Simulation summary

Within r2SCAN+U, LaCrWO6 (No. 163) is found to have an elastic constant (C11) of 262 GPa, an elastic constant (C12) of 131 GPa, an elastic constant (C13) of 102 GPa, an elastic constant (C33) of 176 GPa, an elastic constant (C44) of 54.0 GPa and an elastic constant (C15) of 23.2 GPa.
NaCaHgF6 (No. 102) was studied in r2SCAN, where its energy above hull equals 98 meV/atom, its cohesive energy equals 3.58 eV/atom, its density equals 4.55 g/cm³ and its formation energy with spin-orbit coupling equals -2.593 eV/atom.
Y5AuTe4 (No. 87) was studied in r2SCAN+rVV10, where its permittivity at 633 nm (ε1) equals 1.3 and its permittivity at 633 nm (ε2) equals 8.3.
Within r2SCAN, La3B2N3 (P2/m) is found to have an electrons per atom (filled shells, N 2p) of 3.9 and a band centre from the Fermi level (filled shells, N 2p) of -3.50 eV.
ordered WSe0.5S1.5 (No. 187) was studied in GW (G₀W₀@r2SCAN), where its calculated least direct gap equals 1.52 eV, its quasiparticle weight at valence top equals 0.76, its quasiparticle weight at conduction bottom equals 0.76, its calculated band gap with spin-orbit coupling equals 1.27 eV and its calculated least direct gap with spin-orbit coupling equals 1.27 eV.
RuPt4 (I4/m) was studied in r2SCAN, where its absorption of a small sphere in water (400 to 700 nm) equals 8.0 μm²/μm³ and its absorption of a small sphere in water (700 to 1350 nm) equals 1.6 μm²/μm³.
Within r2SCAN, Ce3RuSn6 (No. 63) is found to have a volume of 27 Å³ per atom.
Within r2SCAN+rVV10, NaIn2PaBr8 (No. 10) is found to have a volume of 36 Å³ per atom.
Within r2SCAN, Ac3Cu2AmO8 (No. 99) is found to have a magnetic moment of 0.4 μB per atom.
Within r2SCAN+rVV10, CoTeSe2 (No. 11) is found to have a reflectance (450 nm) of 46 %, a reflectance (550 nm) of 47 %, a reflectance (633 nm) of 48 % and a reflectance (650 nm) of 47 %.
Within r2SCAN, TmCu4Al8 (No. 139) is found to have a width of hyperbolic range of 0.00 eV and a mean interband ε2 from 800 to 2500 nm of 61.
Within r2SCAN+rVV10 shifted to the HSE06 gap, NbHSeS (No. 160) is found to have a refractive index at 589 nm (across c) of 3.77 and a refractive index at 589 nm (along c) of 3.26.
Ti2Sn3 (No. 64) was studied in r2SCAN, where its states at the Fermi level equals 0.39 per eV per atom.
MnFePtAl (F-43m) was studied in r2SCAN, where its nearest neighbours (Fe–Al) equals 2.61 Å, its nearest neighbours (Mn–Fe) equals 2.61 Å and its nearest neighbours (Mn–Pt) equals 2.61 Å.
Within r2SCAN, ZrAgZn14 (No. 38) is found to have an electrons per atom (filled shells, Zr 4d) of 4.2, a band centre from the Fermi level (filled shells, Zr 4d) of -1.76 eV, an electrons per atom (filled shells, Ag 4d) of 9.8, a band centre from the Fermi level (filled shells, Ag 4d) of -5.40 eV, an electrons per atom (filled shells, Zn 3d) of 10 and a band centre from the Fermi level (filled shells, Zn 3d) of -7.74 eV.
SrSn2S4 (No. 62) was studied in r2SCAN+rVV10, where its bulk over shear modulus equals 3.29, its longitudinal sound speed equals 3.89 km/s, its transverse sound speed equals 1.81 km/s, its mean sound speed equals 2.04 km/s, its Debye temperature equals 197 K and its minimum lattice thermal conductivity equals 0.44 W/(m K).